Simulation summary

Q: What does LDA give for Mo3PtSe2S2Te4 (space group Cm, No. 8) (remark: doubtful: it includes the strain energy of another functional's geometry)?
A: The ΔH_mix relative to Mo3PtS4Te4 (R3m) and Mo3PtSe4Te4 (R3m) is 5.668 meV/atom.